Simulation summary

According to GGA-PBEsol, Sr$_{2}$Ir$_{4}$InGe$_{3}$ (P$\bar{4}$m2) has a density of states within about 0.2 eV of the Fermi energy of 0.450 states/eV per atom.
According to r²SCAN, PbNbF$_{6}$ (Fm$\bar{3}$m) has a K$_{0}$ of 54 GPa.
At the SevenNet-l3i5 (machine-learned potential) level, Fe$_{2}$NiRhGe$_{8}$ (Immm) shows a V/N of 17.9 Å^3/atom.
At the GGA-PBEsol level, Co9AgSn2 (P-3m1) shows a density of states within about 0.4 eV of the Fermi energy of 1.311 states/eV per atom, a spin polarisation near the Fermi level of -67.92 % and a maximum site-projected spin moment of 1.802 μB.
At the GGA-PBEsol level, Mg$_{2}$Zn$_{3}$S$_{2}$O$_{3}$ (P1) shows a V/N of 14.7 Å^3/atom.
At the r²SCAN level, La3Mg4Y (P4/mmm) shows a density of states within about 0.2 eV of the Fermi energy of 1.072 states/eV per atom.
According to MACE-MPA-0 (machine-learned potential), AuVF$_{6}$ (R$\bar{3}$) (+3% [0001] uniaxial strain) has a strain energy of 0.201 meV/atom and a uniaxial stress (+ tensile, − compressive) of 0.099 GPa.
At the PBEsol+DMFT level, Sc$_{2}$Fe$_{2}$CoAl (C2/m) ((100) in-plane biaxial strain of +2%) shows a largest screened d-shell local moment in the paramagnetic phase of 1.186 μB, a highest instantaneous on-site magnetic moment of the d electrons of 2.053 μB and a mass enhancement m*/m of 2.472.